Relaxed structures from a DFT study of the reaction O-H* + Ta(OMe)5 → O-Ta(OMe)4* + MeOH (first ligand exchange) on α-cristobalite SiO2(101) with 4.9 single silanols per nm²

They can include metastable forms, forms that only their symmetry keeps from distorting, and reference structures, such as a clean host or a free molecule. Many lattices were held, and may come from another functional. Learned potentials proposed many of the starting structures, and made any amorphous part.

A free molecule (5 C, 15 H, 5 O and 1 Ta atoms), relaxed in r2SCAN+rVV10:
26
pbc="F F F"
Ta 0.16 0.091 0.293
C 2.988 -1.315 0.459
O 1.743 -0.818 0.852
H 3.738 -1.081 1.223
H 3.291 -0.859 -0.491
H 2.951 -2.404 0.334
C -0.511 -2.88 0.677
O -0.829 -1.552 0.33
H -1.248 -3.253 1.396
H 0.487 -2.946 1.124
H -0.545 -3.515 -0.216
C 0.856 1.414 -2.395
O 1.153 0.648 -1.25
H 0.963 0.793 -3.291
H -0.164 1.812 -2.354
H 1.56 2.249 -2.467
C -2.614 0.518 -1.138
O -1.434 0.856 -0.469
H -3.442 1.135 -0.773
H -2.854 -0.539 -0.967
H -2.512 0.686 -2.218
C -0.787 2.232 2.285
O 0.085 1.234 1.804
H -0.229 3.162 2.432
H -1.602 2.41 1.574
H -1.207 1.92 3.246

A slab (5 C, 31 H, 69 O, 32 Si and 1 Ta atoms), relaxed in r2SCAN+rVV10 with the first 40 atoms held:
138
Lattice="12.8567 0 0 -2.0524 12.6918 0 0 0 27.5" pbc="T T F"
H 7.08 2.814 6
H 3.353 5.987 6
H -0.375 9.16 6
H 8.755 12.333 6
H 1.73 0.184 6.474
H 10.859 3.357 6.474
H 7.132 6.53 6.474
H 3.405 9.703 6.474
O 5.86 1.102 7.332
O 2.133 4.275 7.332
O 11.262 7.448 7.332
O 7.535 10.621 7.332
Si 6.589 2.542 7.355
Si 2.862 5.715 7.355
Si -0.866 8.888 7.355
Si 8.264 12.061 7.355
Si 2.254 0.294 7.843
O 9.266 0.518 7.774
Si 11.383 3.467 7.843
O 5.539 3.691 7.774
Si 7.656 6.64 7.843
O 1.812 6.864 7.774
Si 3.929 9.813 7.843
O 10.942 10.037 7.774
O 0 2.816 7.898
O 9.129 5.989 7.898
O 5.402 9.162 7.898
O 1.675 12.335 7.898
Si 5.232 0.017 8.345
O 2.383 1.84 8.29
Si 1.505 3.19 8.345
O 11.512 5.013 8.29
Si 10.634 6.363 8.345
O 7.785 8.186 8.29
Si 6.907 9.536 8.345
O 4.058 11.358 8.29
O 7.806 2.577 8.414
O 4.078 5.75 8.414
O 0.351 8.923 8.414
O 9.48 12.096 8.414
Si 10.776 11.238 8.848
Si 9.106 1.719 8.857
O 10.409 2.674 8.869
Si 5.378 4.897 8.866
O 6.687 5.842 8.866
Si 1.646 8.068 8.856
O 2.957 9.014 8.867
O -0.774 12.191 8.868
O 5.272 0.628 9.84
O 1.533 3.813 9.834
O 10.651 6.989 9.831
O 6.996 10.15 9.825
O 10.528 10.664 10.333
O 8.912 1.157 10.365
O 5.178 4.401 10.398
O 1.402 7.534 10.363
O 0.054 2.146 11.237
O 9.222 5.292 11.25
O 5.507 8.436 11.174
Si 6.299 9.849 11.238
O 1.716 11.641 11.199
Si 4.589 0.341 11.272
Si 0.863 3.55 11.274
Si 9.987 6.724 11.272
O 5.263 11.068 11.494
O 3.611 1.575 11.621
O -0.143 4.765 11.618
O 8.953 7.914 11.619
Si 9.366 1.335 11.911
Si 1.887 7.719 11.898
Si 11.033 10.852 11.857
Si 5.612 4.581 11.955
O -0.361 10.203 12.019
O 3.361 7.09 12.057
O 10.845 0.75 12.168
O 7.094 3.985 12.188
O 9.424 2.887 12.348
O -1.685 12.415 12.252
O 5.746 0.283 12.414
Si 12.403 1.105 12.38
O 2.015 3.53 12.41
Si 8.653 4.306 12.412
O 11.148 6.745 12.397
Si 4.88 7.53 12.38
O 2.001 9.267 12.356
O 7.415 9.875 12.408
Si 1.152 10.651 12.368
O 5.683 6.123 12.453
Si 5.046 12.141 12.678
O 8.325 0.488 12.831
Si 3.346 2.682 12.774
Si -0.389 5.887 12.761
Si 8.761 9.041 12.774
O 9.989 10.091 12.825
O 4.586 3.719 12.867
O 0.87 6.898 12.858
O 5.02 8.493 13.662
O -0.211 1.783 13.846
H 4.97 10.223 13.784
O 1.263 11.455 13.76
O 8.885 5.026 13.859
O 4.898 11.187 14.021
H 0.699 1.733 14.174
O 3.03 1.934 14.183
H 9.803 5.055 14.169
O -0.735 5.159 14.179
H 8.498 7.387 14.241
O 8.624 8.344 14.229
H 3.329 1.015 14.27
H -0.404 4.26 14.3
H 6.099 1.814 14.489
H 1.816 11.074 14.506
H 4.985 8.553 14.68
H 7.438 11.023 15
H 2.658 8.358 15.098
C 6.214 1.562 15.549
H 1.085 9.066 15.522
O 2.67 10.364 15.632
H 7.791 12.673 15.563
O 5.76 0.254 15.802
H 7.272 1.657 15.825
C 2.15 9.053 15.773
C 7.441 11.683 15.875
O 5.049 9.293 16.028
H 5.62 2.272 16.133
H 7.059 8.78 16.183
Ta 4.345 11.202 16.236
O 6.151 11.783 16.425
H 8.137 11.279 16.618
H 2.274 8.702 16.802
C 6.142 8.785 16.782
H 5.917 7.759 17.095
H 6.314 9.388 17.681
O 4.027 11.111 18.085
H 5.638 11.869 19.122
C 4.6 11.558 19.289
H 4.03 12.407 19.678
H 4.577 10.75 20.025

A slab (5 C, 31 H, 69 O, 32 Si and 1 Ta atoms), relaxed in r2SCAN+rVV10 with the first 40 atoms held:
138
Lattice="12.8567 0 0 -2.0524 12.6918 0 0 0 27.5" pbc="T T F"
H 7.08 2.814 6
H 3.353 5.987 6
H -0.375 9.16 6
H 8.755 12.333 6
H 1.73 0.184 6.474
H 10.859 3.357 6.474
H 7.132 6.53 6.474
H 3.405 9.703 6.474
O 5.86 1.102 7.332
O 2.133 4.275 7.332
O 11.262 7.448 7.332
O 7.535 10.621 7.332
Si 6.589 2.542 7.355
Si 2.862 5.715 7.355
Si -0.866 8.888 7.355
Si 8.264 12.061 7.355
Si 2.254 0.294 7.843
O 9.266 0.518 7.774
Si 11.383 3.467 7.843
O 5.539 3.691 7.774
Si 7.656 6.64 7.843
O 1.812 6.864 7.774
Si 3.929 9.813 7.843
O 10.942 10.037 7.774
O 0 2.816 7.898
O 9.129 5.989 7.898
O 5.402 9.162 7.898
O 1.675 12.335 7.898
Si 5.232 0.017 8.345
O 2.383 1.84 8.29
Si 1.505 3.19 8.345
O 11.512 5.013 8.29
Si 10.634 6.363 8.345
O 7.785 8.186 8.29
Si 6.907 9.536 8.345
O 4.058 11.358 8.29
O 7.806 2.577 8.414
O 4.078 5.75 8.414
O 0.351 8.923 8.414
O 9.48 12.096 8.414
Si 1.642 8.067 8.849
Si 10.777 11.238 8.849
Si 9.108 1.72 8.854
O 10.409 2.676 8.867
Si 5.379 4.897 8.862
O 6.685 5.847 8.867
O 2.957 9.009 8.87
O -0.774 12.191 8.868
O 5.258 0.621 9.842
O 1.542 3.816 9.832
O 10.663 7.001 9.825
O 6.979 10.145 9.832
O 1.355 7.512 10.339
O 10.546 10.655 10.335
O 8.926 1.155 10.357
O 5.192 4.39 10.391
O 0.104 2.108 11.226
O 9.233 5.297 11.224
O 5.497 8.48 11.229
Si 4.619 0.336 11.298
Si 0.882 3.528 11.271
Si 10.004 6.723 11.264
Si 6.303 9.892 11.268
O 1.768 11.619 11.263
O 5.288 11.112 11.544
O 3.612 1.555 11.644
O -0.153 4.719 11.62
O 8.969 7.906 11.622
Si 9.396 1.34 11.897
Si 5.642 4.563 11.941
O 3.368 7.011 11.915
Si 1.891 7.659 11.855
Si 11.07 10.825 11.857
O -0.322 10.174 12.005
O 10.876 0.74 12.14
O 7.126 3.978 12.178
O 9.483 2.902 12.312
Si 4.854 7.477 12.329
O 2.047 9.198 12.333
O -1.656 12.385 12.264
O 5.782 0.334 12.42
Si 12.433 1.078 12.37
O 2.034 3.529 12.407
Si 8.687 4.302 12.389
O 5.709 6.113 12.433
O 11.169 6.731 12.387
O 7.441 9.879 12.418
Si 1.196 10.587 12.387
O 8.358 0.537 12.833
Si 3.365 2.683 12.777
Si -0.381 5.854 12.753
O 0.9 6.839 12.841
Si 8.777 9.035 12.774
O 10.029 10.057 12.827
Si 5.072 12.172 12.759
O 4.615 3.711 12.857
H 4.458 9.159 13.712
O -0.192 1.763 13.835
O 8.925 5.025 13.837
O 4.841 8.265 13.772
O 1.294 11.288 13.833
O 4.925 11.334 14.108
H 0.715 1.706 14.172
O 3.036 1.989 14.211
H 9.841 5.022 14.154
O -0.736 5.14 14.176
H 8.598 7.357 14.225
O 8.598 8.323 14.223
H -0.399 4.244 14.307
H 3.492 1.165 14.435
H 6.192 2.015 14.548
H 1.911 10.917 14.516
H 7.507 11.52 14.864
H 5.519 8.922 15.322
H 9.832 0.491 15.427
C 6.077 1.804 15.617
O 2.94 10.323 15.663
C 7.498 12.174 15.745
O 5.632 0.47 15.8
H 2.879 8.261 15.811
H 5.332 2.489 16.03
Ta 4.462 11.507 16.047
H 7.039 1.957 16.117
H 1.342 9.111 16.096
O 5.548 9.502 16.109
H 7.57 9.058 16.318
C 2.424 9.15 16.261
O 6.221 12.201 16.334
H 8.241 11.815 16.467
C 6.677 9.172 16.934
H 2.625 9.153 17.338
H 6.473 8.248 17.482
H 6.811 9.992 17.637
O 4.256 11.258 17.926
H 5.868 11.888 19.035
C 4.908 11.368 19.156
H 5.09 10.376 19.587
H 4.287 11.937 19.857

A slab (5 C, 31 H, 69 O, 32 Si and 1 Ta atoms), relaxed in r2SCAN+rVV10 with the first 40 atoms held:
138
Lattice="12.8567 0 0 -2.0524 12.6918 0 0 0 27.5" pbc="T T F"
H 7.08 2.814 6
H 3.353 5.987 6
H -0.375 9.16 6
H 8.755 12.333 6
H 1.73 0.184 6.474
H 10.859 3.357 6.474
H 7.132 6.53 6.474
H 3.405 9.703 6.474
O 5.86 1.102 7.332
O 2.133 4.275 7.332
O 11.262 7.448 7.332
O 7.535 10.621 7.332
Si 6.589 2.542 7.355
Si 2.862 5.715 7.355
Si -0.866 8.888 7.355
Si 8.264 12.061 7.355
Si 2.254 0.295 7.843
O 9.267 0.518 7.773
Si 11.383 3.467 7.843
O 5.539 3.691 7.773
Si 7.656 6.64 7.843
O 1.812 6.864 7.773
Si 3.929 9.813 7.843
O 10.941 10.037 7.773
O 0 2.816 7.898
O 9.129 5.989 7.898
O 5.402 9.162 7.898
O 1.675 12.335 7.898
Si 5.232 0.017 8.345
O 2.383 1.84 8.29
Si 1.505 3.19 8.345
O 11.512 5.013 8.29
Si 10.634 6.363 8.345
O 7.785 8.186 8.29
Si 6.907 9.536 8.345
O 4.058 11.358 8.29
O 7.806 2.577 8.414
O 4.078 5.75 8.414
O 0.351 8.923 8.414
O 9.481 12.096 8.414
Si 10.773 11.235 8.849
Si 9.108 1.72 8.851
O 10.408 2.677 8.866
Si 5.38 4.896 8.852
O 6.683 5.849 8.865
Si 1.649 8.068 8.858
O 2.958 9.016 8.865
O -0.776 12.187 8.868
O 5.253 0.635 9.838
O 1.531 3.796 9.843
O 10.669 6.999 9.824
O 6.956 10.174 9.824
O 10.494 10.644 10.323
O 8.925 1.149 10.354
O 5.197 4.346 10.36
O 1.448 7.522 10.367
O 9.227 5.3 11.217
O 5.497 8.477 11.199
O 1.731 11.642 11.213
Si 4.574 0.358 11.279
O 0.07 2.122 11.26
Si 0.874 3.53 11.291
Si 9.999 6.725 11.258
Si 6.286 9.89 11.254
O 3.599 1.591 11.638
O -0.134 4.75 11.628
O 8.957 7.91 11.596
O 5.252 11.086 11.588
Si 11.039 10.805 11.837
Si 9.402 1.346 11.889
Si 5.66 4.545 11.899
Si 1.916 7.723 11.908
O -0.352 10.153 11.928
O 7.137 3.939 12.147
O 3.397 7.112 12.118
O 10.861 0.72 12.154
O -1.68 12.363 12.236
O 9.504 2.904 12.299
O 5.768 6.104 12.323
O 2.023 9.273 12.349
O 5.744 0.332 12.407
Si 12.423 1.059 12.385
O 2.015 3.517 12.438
Si 8.69 4.295 12.377
O 11.153 6.74 12.391
Si 4.939 7.487 12.363
O 7.427 9.903 12.4
Si 1.135 10.637 12.357
Si 8.748 9.029 12.749
Si 5.046 12.22 12.716
O 8.33 0.561 12.818
Si 3.371 2.703 12.799
O 4.611 3.749 12.826
Si -0.377 5.888 12.756
O 0.886 6.893 12.845
O 10.019 10.023 12.828
O 8.924 5.007 13.829
O 5.129 8.262 13.795
O 1.106 11.402 13.756
O -0.195 1.699 13.865
H 4.881 10.451 14.1
H 0.696 1.586 14.227
O 3.117 2.033 14.246
H 6.482 2.266 14.22
H 9.834 4.969 14.161
O -0.74 5.188 14.184
H 6.006 8.196 14.2
O 8.417 8.296 14.166
O 4.928 11.423 14.16
H 8.716 7.383 14.266
H -0.306 4.352 14.391
H 1.756 11.271 14.509
H 3.798 1.441 14.622
H 7.52 12.318 15.208
C 6.131 2.156 15.252
O 5.533 0.881 15.439
H 5.39 2.939 15.442
H 9.357 1.369 15.47
H 1.35 9.363 15.626
H 6.858 9.91 15.609
H 3.078 8.916 15.68
O 2.655 10.948 15.736
C 9.282 0.383 15.946
H 6.978 2.29 15.932
C 2.322 9.606 16.068
Ta 4.236 11.986 16.329
O 7.98 0.167 16.411
C 6.406 9.778 16.602
O 5.106 10.293 16.648
H 9.986 0.348 16.785
H 6.391 8.706 16.832
H 2.263 9.484 17.154
H 7.052 10.281 17.332
H 4.306 1.237 18.018
O 3.586 12.348 18.059
H 1.538 12.326 18.314
C 4.456 0.274 18.518
H 4.536 0.435 19.596

A slab (5 C, 31 H, 69 O, 32 Si and 1 Ta atoms), relaxed in r2SCAN+rVV10 with the first 40 atoms held:
138
Lattice="12.8567 0 0 -2.0524 12.6918 0 0 0 27.5" pbc="T T F"
H 7.08 2.814 6
H 3.353 5.987 6
H -0.375 9.16 6
H 8.755 12.333 6
H 1.73 0.184 6.474
H 10.859 3.357 6.474
H 7.132 6.53 6.474
H 3.405 9.703 6.474
O 5.86 1.102 7.332
O 2.133 4.275 7.332
O 11.262 7.448 7.332
O 7.535 10.621 7.332
Si 6.589 2.542 7.355
Si 2.862 5.715 7.355
Si -0.866 8.888 7.355
Si 8.264 12.061 7.355
Si 2.254 0.295 7.843
O 9.267 0.518 7.773
Si 11.383 3.467 7.843
O 5.539 3.691 7.773
Si 7.656 6.64 7.843
O 1.812 6.864 7.773
Si 3.929 9.813 7.843
O 10.941 10.037 7.773
O 0 2.816 7.898
O 9.129 5.989 7.898
O 5.402 9.162 7.898
O 1.675 12.335 7.898
Si 5.232 0.017 8.345
O 2.383 1.84 8.29
Si 1.505 3.19 8.345
O 11.512 5.013 8.29
Si 10.634 6.363 8.345
O 7.785 8.186 8.29
Si 6.907 9.536 8.345
O 4.058 11.358 8.29
O 7.806 2.577 8.414
O 4.078 5.75 8.414
O 0.351 8.923 8.414
O 9.481 12.096 8.414
Si 10.773 11.235 8.849
Si 9.107 1.72 8.851
O 10.408 2.677 8.866
Si 5.38 4.896 8.852
O 6.683 5.849 8.865
Si 1.649 8.068 8.858
O 2.958 9.016 8.865
O -0.776 12.187 8.868
O 5.253 0.636 9.837
O 1.531 3.796 9.843
O 10.669 6.999 9.825
O 6.959 10.174 9.823
O 10.497 10.643 10.323
O 8.923 1.15 10.354
O 5.197 4.347 10.36
O 1.448 7.524 10.367
O 9.227 5.299 11.22
O 5.497 8.478 11.194
O 1.728 11.646 11.213
Si 4.574 0.36 11.277
O 0.067 2.125 11.263
Si 0.874 3.532 11.292
Si 9.999 6.725 11.259
Si 6.286 9.891 11.251
O 3.601 1.595 11.636
O -0.132 4.754 11.629
O 8.957 7.911 11.596
O 5.252 11.087 11.581
Si 11.039 10.807 11.838
Si 9.399 1.345 11.89
Si 5.659 4.547 11.899
Si 1.916 7.727 11.908
O -0.352 10.155 11.935
O 7.136 3.94 12.148
O 3.396 7.115 12.118
O 10.859 0.719 12.153
O -1.681 12.366 12.236
O 9.5 2.902 12.302
O 5.767 6.106 12.322
O 2.024 9.277 12.349
O 5.744 0.332 12.404
Si 12.42 1.06 12.386
O 2.014 3.517 12.439
Si 8.689 4.295 12.379
O 11.153 6.742 12.392
Si 4.939 7.49 12.359
O 7.425 9.902 12.4
Si 1.135 10.641 12.359
Si 8.747 9.03 12.749
Si 5.045 12.217 12.713
O 8.329 0.557 12.821
Si 3.372 2.705 12.799
O 4.609 3.754 12.827
Si -0.376 5.891 12.757
O 0.886 6.898 12.846
O 10.016 10.026 12.827
O 8.922 5.006 13.832
O 5.128 8.268 13.79
O 1.112 11.409 13.757
O -0.2 1.698 13.867
H 4.884 10.437 14.086
H 0.689 1.581 14.232
O 3.119 2.031 14.245
H 6.449 2.276 14.206
H 9.833 4.968 14.163
O -0.737 5.192 14.186
H 6.005 8.203 14.197
O 8.417 8.299 14.167
O 4.922 11.41 14.151
H 8.717 7.386 14.267
H -0.299 4.359 14.394
H 1.757 11.276 14.513
H 3.8 1.435 14.615
C 6.127 2.143 15.245
H 7.526 12.328 15.182
O 5.533 0.863 15.421
H 9.4 1.366 15.533
H 5.391 2.921 15.473
H 3.079 8.914 15.54
H 1.349 9.352 15.61
H 6.864 9.956 15.589
O 2.653 10.937 15.747
H 6.992 2.263 15.903
C 9.298 0.359 15.956
C 2.343 9.574 16.011
Ta 4.24 11.974 16.319
O 7.986 0.15 16.395
C 6.4 9.754 16.564
O 5.104 10.276 16.635
H 6.376 8.668 16.716
H 9.992 0.264 16.798
H 2.347 9.384 17.089
H 7.043 10.196 17.336
H 4.172 1.1 18.027
O 3.6 12.349 18.051
H 1.561 12.121 18.285
C 4.411 0.146 18.51
H 4.465 0.293 19.592

A slab (5 C, 31 H, 69 O, 32 Si and 1 Ta atoms), relaxed in r2SCAN+rVV10 with the first 40 atoms held:
138
Lattice="12.8567 0 0 -2.0524 12.6918 0 0 0 27.5" pbc="T T F"
H 7.08 2.814 6
H 3.353 5.987 6
H -0.375 9.16 6
H 8.755 12.333 6
H 1.73 0.184 6.474
H 10.859 3.357 6.474
H 7.132 6.53 6.474
H 3.405 9.703 6.474
O 5.86 1.102 7.332
O 2.133 4.275 7.332
O 11.262 7.448 7.332
O 7.535 10.621 7.332
Si 6.589 2.542 7.355
Si 2.862 5.715 7.355
Si -0.866 8.888 7.355
Si 8.264 12.061 7.355
Si 2.254 0.295 7.843
O 9.267 0.518 7.773
Si 11.383 3.467 7.843
O 5.539 3.691 7.773
Si 7.656 6.64 7.843
O 1.812 6.864 7.773
Si 3.929 9.813 7.843
O 10.941 10.037 7.773
O 0 2.816 7.898
O 9.129 5.989 7.898
O 5.402 9.162 7.898
O 1.675 12.335 7.898
Si 5.232 0.017 8.345
O 2.383 1.84 8.29
Si 1.505 3.19 8.345
O 11.512 5.013 8.29
Si 10.634 6.363 8.345
O 7.785 8.186 8.29
Si 6.907 9.536 8.345
O 4.058 11.358 8.29
O 7.806 2.577 8.414
O 4.078 5.75 8.414
O 0.351 8.923 8.414
O 9.481 12.096 8.414
Si 10.776 11.238 8.848
Si 9.106 1.719 8.856
O 10.409 2.674 8.867
Si 5.377 4.897 8.865
O 6.687 5.841 8.865
Si 1.646 8.068 8.855
O 2.957 9.014 8.867
O -0.774 12.19 8.866
O 5.275 0.631 9.838
O 1.535 3.814 9.832
O 10.652 6.99 9.83
O 6.995 10.151 9.825
O 10.526 10.663 10.332
O 8.912 1.154 10.362
O 5.174 4.399 10.395
O 1.4 7.531 10.36
O 0.057 2.144 11.23
O 9.222 5.291 11.245
O 5.515 8.43 11.169
Si 6.302 9.846 11.239
O 1.721 11.637 11.186
Si 4.591 0.338 11.268
Si 0.865 3.549 11.271
Si 9.989 6.723 11.271
O 5.262 11.062 11.5
O 3.61 1.57 11.615
O -0.141 4.764 11.614
O 8.956 7.914 11.618
Si 9.367 1.333 11.907
Si 1.887 7.717 11.893
Si 11.035 10.852 11.855
Si 5.612 4.575 11.951
O 3.362 7.088 12.047
O -0.358 10.204 12.009
O 10.847 0.748 12.161
O 7.095 3.98 12.176
O -1.682 12.415 12.248
O 9.427 2.887 12.341
O 2.002 9.266 12.349
O 5.747 0.28 12.411
Si 12.405 1.105 12.374
O 2.017 3.528 12.407
Si 8.652 4.303 12.405
O 11.151 6.743 12.394
Si 4.882 7.525 12.371
O 7.419 9.873 12.407
Si 1.155 10.651 12.358
O 5.682 6.117 12.451
Si 5.047 12.138 12.68
O 8.327 0.486 12.827
Si 3.347 2.675 12.769
Si -0.387 5.885 12.758
Si 8.765 9.041 12.774
O 9.994 10.089 12.824
O 4.588 3.711 12.864
O 0.873 6.896 12.855
O 5.021 8.49 13.652
O 1.268 11.462 13.748
O -0.21 1.787 13.838
H 4.973 10.23 13.792
O 8.876 5.025 13.853
O 4.899 11.193 14.03
H 0.697 1.73 14.173
O 3.03 1.925 14.177
H 9.79 5.049 14.173
O -0.731 5.156 14.175
H 8.495 7.388 14.243
O 8.631 8.343 14.229
H 3.315 1 14.256
H -0.404 4.256 14.298
H 6.093 1.75 14.499
H 1.824 11.08 14.494
H 4.96 8.538 14.668
H 2.635 8.369 15.042
H 7.44 10.957 15.029
H 1.073 9.073 15.513
C 6.226 1.521 15.562
O 2.666 10.366 15.61
H 7.775 12.619 15.57
C 2.144 9.054 15.74
H 7.288 1.613 15.819
O 5.762 0.222 15.851
C 7.445 11.627 15.896
O 5.023 9.257 16.03
H 5.649 2.249 16.139
H 7.028 8.709 16.13
Ta 4.355 11.169 16.262
O 6.162 11.713 16.464
H 8.156 11.244 16.635
C 6.124 8.711 16.749
H 2.291 8.678 16.757
H 5.888 7.679 17.032
H 6.32 9.282 17.662
O 3.904 11.054 18.084
H 1.886 10.756 18.413
C 2.752 11.242 18.873
H 2.541 12.311 18.977
H 2.923 10.813 19.864

A slab (5 C, 31 H, 69 O, 32 Si and 1 Ta atoms), relaxed in r2SCAN+rVV10 with the first 40 atoms held:
138
Lattice="12.8567 0 0 -2.0524 12.6918 0 0 0 27.5" pbc="T T F"
H 7.08 2.814 6
H 3.353 5.987 6
H -0.375 9.16 6
H 8.755 12.333 6
H 1.73 0.184 6.474
H 10.859 3.357 6.474
H 7.132 6.53 6.474
H 3.405 9.703 6.474
O 5.86 1.102 7.332
O 2.133 4.275 7.332
O 11.262 7.448 7.332
O 7.535 10.621 7.332
Si 6.589 2.542 7.355
Si 2.862 5.715 7.355
Si -0.866 8.888 7.355
Si 8.264 12.061 7.355
Si 2.254 0.294 7.843
O 9.266 0.518 7.774
Si 11.383 3.467 7.843
O 5.539 3.691 7.774
Si 7.656 6.64 7.843
O 1.812 6.864 7.774
Si 3.929 9.813 7.843
O 10.942 10.037 7.774
O 0 2.816 7.898
O 9.129 5.989 7.898
O 5.402 9.162 7.898
O 1.675 12.335 7.898
Si 5.232 0.017 8.345
O 2.383 1.84 8.29
Si 1.505 3.19 8.345
O 11.512 5.013 8.29
Si 10.634 6.363 8.345
O 7.785 8.186 8.29
Si 6.907 9.536 8.345
O 4.058 11.358 8.29
O 7.806 2.577 8.414
O 4.078 5.75 8.414
O 0.351 8.923 8.414
O 9.48 12.096 8.414
Si 10.773 11.236 8.849
Si 9.108 1.72 8.851
O 10.409 2.676 8.867
Si 5.381 4.897 8.851
O 6.683 5.85 8.865
Si 1.65 8.068 8.858
O 2.958 9.017 8.866
O -0.776 12.187 8.869
O 5.251 0.634 9.838
O 1.535 3.794 9.845
O 10.67 7.001 9.824
O 6.957 10.176 9.823
O 10.497 10.643 10.323
O 8.924 1.147 10.353
O 5.197 4.348 10.358
O 1.447 7.519 10.365
O 9.24 5.295 11.219
O 5.503 8.475 11.198
O 1.738 11.642 11.227
Si 4.578 0.36 11.283
O 0.077 2.12 11.265
Si 0.881 3.528 11.295
Si 10.006 6.723 11.26
Si 6.289 9.889 11.254
O 3.603 1.591 11.645
O -0.128 4.746 11.632
O 8.962 7.905 11.604
O 5.252 11.081 11.591
Si 11.046 10.802 11.837
Si 9.407 1.34 11.886
Si 5.667 4.548 11.894
Si 1.922 7.718 11.904
O -0.345 10.148 11.926
O 10.867 0.712 12.145
O 7.144 3.939 12.134
O 3.403 7.104 12.106
O -1.672 12.36 12.237
O 9.508 2.897 12.3
O 5.778 6.106 12.323
O 2.032 9.267 12.344
O 5.753 0.337 12.405
Si 12.427 1.053 12.385
O 2.021 3.514 12.443
Si 8.697 4.29 12.375
O 11.162 6.741 12.391
Si 4.942 7.485 12.36
O 7.433 9.904 12.398
Si 1.14 10.628 12.363
Si 5.05 12.219 12.715
O 8.339 0.552 12.819
Si 3.382 2.707 12.806
O 4.619 3.756 12.823
Si -0.369 5.887 12.758
O 0.895 6.889 12.845
Si 8.752 9.03 12.752
O 10.025 10.022 12.828
O 8.925 4.997 13.831
O 5.12 8.26 13.794
O 1.099 11.373 13.771
O -0.203 1.687 13.869
H 6.521 2.338 14.148
H 4.851 10.457 14.111
H 0.681 1.567 14.244
H 9.835 4.96 14.163
O -0.736 5.191 14.187
H 5.997 8.196 14.2
O 8.418 8.306 14.172
O 4.923 11.428 14.162
O 3.145 2.048 14.26
H 8.725 7.396 14.28
H -0.288 4.366 14.405
H 1.766 11.29 14.513
H 3.852 1.5 14.654
C 6.226 2.23 15.196
H 7.584 12.281 15.156
O 5.612 0.969 15.413
H 9.456 1.339 15.385
H 5.513 3.027 15.433
H 6.837 9.9 15.625
H 7.111 2.344 15.83
H 1.258 9.56 15.847
O 2.657 11.063 15.78
C 9.363 0.365 15.881
H 2.942 9.044 16.155
O 8.055 0.182 16.348
C 2.202 9.833 16.327
Ta 4.274 12.068 16.314
C 6.4 9.826 16.631
H 10.068 0.332 16.718
O 5.104 10.353 16.665
H 6.383 8.768 16.919
H 7.063 10.364 17.32
H 2.038 9.934 17.406
O 3.769 12.428 18.092
C 4.368 12.127 19.332
H 4.554 11.05 19.414
H 5.321 12.659 19.431
H 3.7 12.441 20.138

A slab (16 H, 64 O and 32 Si atoms), relaxed in r2SCAN+rVV10 with the first 40 atoms held:
112
Lattice="12.8567 0 0 -2.0524 12.6918 0 0 0 27.5" pbc="T T F"
H 7.08 2.814 6
H 3.353 5.987 6
H -0.375 9.16 6
H 8.755 12.333 6
H 1.73 0.184 6.474
H 10.859 3.357 6.474
H 7.132 6.53 6.474
H 3.405 9.703 6.474
O 5.86 1.102 7.332
O 2.133 4.275 7.332
O 11.262 7.448 7.332
O 7.535 10.621 7.332
Si 6.589 2.542 7.355
Si 2.862 5.715 7.355
Si -0.866 8.888 7.355
Si 8.264 12.061 7.355
Si 2.254 0.294 7.843
O 9.266 0.518 7.774
Si 11.383 3.467 7.843
O 5.539 3.691 7.774
Si 7.656 6.64 7.843
O 1.812 6.864 7.774
Si 3.929 9.813 7.843
O 10.942 10.037 7.774
O 0 2.816 7.898
O 9.129 5.989 7.898
O 5.402 9.162 7.898
O 1.675 12.335 7.898
Si 5.232 0.017 8.345
O 2.383 1.84 8.29
Si 1.505 3.19 8.345
O 11.512 5.013 8.29
Si 10.634 6.363 8.345
O 7.785 8.186 8.29
Si 6.907 9.536 8.345
O 4.058 11.358 8.29
O 7.806 2.577 8.414
O 4.078 5.75 8.414
O 0.351 8.923 8.414
O 9.48 12.096 8.414
Si 1.646 8.065 8.85
Si 9.106 1.719 8.856
O 10.409 2.674 8.866
Si 5.377 4.894 8.856
O 6.681 5.848 8.867
O 2.955 9.014 8.869
Si 10.782 11.239 8.854
O -0.773 12.196 8.866
O 5.261 0.655 9.826
O 1.54 3.836 9.821
O 10.655 7.006 9.823
O 6.935 10.144 9.84
O 1.395 7.487 10.337
O 8.913 1.155 10.359
O 5.178 4.341 10.364
O 10.604 10.672 10.355
O 0.079 2.153 11.208
O 9.203 5.335 11.23
O 1.786 11.644 11.234
Si 4.599 0.384 11.267
Si 0.862 3.571 11.255
Si 9.988 6.755 11.265
O 5.467 8.508 11.291
Si 6.288 9.909 11.296
O 3.562 1.576 11.606
O -0.166 4.768 11.592
O 8.971 7.958 11.612
O 5.279 11.131 11.613
Si 9.391 1.362 11.895
Si 5.643 4.521 11.906
Si 1.904 7.66 11.861
Si 11.08 10.882 11.891
O 3.374 7.01 12.004
O 10.867 0.757 12.131
O 7.125 3.93 12.133
O -0.302 10.273 12.14
O 9.498 2.927 12.284
O 2.053 9.216 12.271
O -1.66 12.449 12.272
O 5.76 0.417 12.394
Si 12.414 1.133 12.364
O 2.018 3.579 12.387
Si 8.671 4.31 12.376
O 5.733 6.075 12.353
O 11.153 6.761 12.387
Si 4.885 7.45 12.365
O 7.442 9.915 12.427
Si 1.252 10.616 12.378
Si 3.331 2.705 12.747
Si -0.397 5.882 12.747
O 8.347 0.57 12.846
O 4.606 3.698 12.839
O 0.883 6.871 12.839
Si 8.784 9.071 12.784
O 10.025 10.107 12.831
Si 5.034 12.253 12.755
O -0.219 1.852 13.814
O 8.873 5.017 13.833
O 5.004 8.204 13.808
O 1.501 11.305 13.836
H 0.682 1.798 14.165
O 2.976 1.989 14.167
H 9.78 5.016 14.174
O -0.748 5.146 14.157
H 8.592 7.397 14.244
O 8.629 8.36 14.227
H 2.412 11.269 14.163
O 4.685 11.53 14.172
H 3.339 1.109 14.323
H -0.443 4.236 14.265
H 5.101 10.675 14.336
H 4.992 7.663 14.602
